formula, symmetry, method, net spin moment [μB/atom]
hexagonal MgZr5In3, P63/mcm, r2SCAN, 0.00